Zr4P3N in No. 221 by PBEsol (remark: doubtful: the cell and its end members may not have kept one structure) → excess enthalpy over a mechanical mixture of Fm-3m ZrP and Fm-3m ZrN 259.8 meV per atom